PBEsol on HSE06 bands with spin–orbit coupling run on Al2GaN4Sc [R3m, no. 160] finished: hole mobility at 300 K (in the basal plane) = 33.66 cm²/(V s), hole mobility at 300 K (along c) = 0.288 cm²/(V s), hole mobility at 300 K (in the strained plane, on average) = 33.66 cm²/(V s), hole mobility at 300 K (normal to the strained plane) = 0.288 cm²/(V s)